Simulation summary

| Formula | Symmetry | System | Functional | Remark | Formation energy [eV] |
|---|---|---|---|---|---|
| GaAl3O6 | R3 | neutral Ga-on-Al antisite (site 2 of 3), 40-atom cell, from the pure elements | PBE | doubtful: it includes the strain energy of another functional's geometry | 3.2 |